{"formula": "α-cristobalite SiO2(101) with 4.9 single silanols per nm²", "case": "band of the symmetric C-H stretch of CH2 bonded to C and O (3 modes per cell) at the reacting site after the step O-H* + Hf(OEt)4 → O-Hf(OEt)3* + EtOH, 1.6 nm² cell", "xc": "r2SCAN+rVV10", "remark": "such values missed their lab check in r2SCAN+rVV10; the product may have lower forms", "lowest harmonic frequency in the band [cm-1]": 2979, "harmonic wavenumber of the highest mode in the band [cm-1]": 2983}